{"compound": "ordered Sr0.25Ca0.75Sn3", "space_group": "P4/mmm, no. 123", "method": "DFT (r2SCAN)", "average Bader charge of Sr [e]": 1.28, "average Bader charge of Ca [e]": 1.33, "average Bader charge of Sn [e]": -0.44}
{"compound": "Mg5PdAu4", "space_group": "P4/mmm, no. 123", "method": "DFT (r2SCAN)", "volume [Å3/atom]": 17}
{"compound": "MnCoRh6", "space_group": "P4/mmm, no. 123", "method": "DFT (r2SCAN)", "worst-axis ρ0λ [×10⁻¹⁶ Ω m²]": 8.85}
{"compound": "hulsite (Fe3O2(BO3))", "method": "r2SCAN+U shifted to the HSE06 gap", "calculated E_onset − Eg [eV]": 0.04, "energy at which direct absorption first reaches 10 per micrometre [eV]": 1.17, "α at 589 nm (direct transitions only) [per μm]": 1.2, "ideal solar cell efficiency for a 0.5 μm thick absorber with direct absorption only [%]": 27.7}